DFT results

Ni3Sb4 (C2/m), at 7.5 GPa by HSE06 hybrid DFT -> calculated electronic band gap 0.00 eV
ordered NbReS2.5Te1.5 (P3m1, no. 156) by BEEF-vdW -> volume 21.7 A^3/atom
NbW2Te6 (Cm) by rVV10 -> E_form -0.10 eV atom⁻¹
Y4Al5Zn (Amm2, no. 38) by HSEsol -> calculated electronic band gap 0.00 eV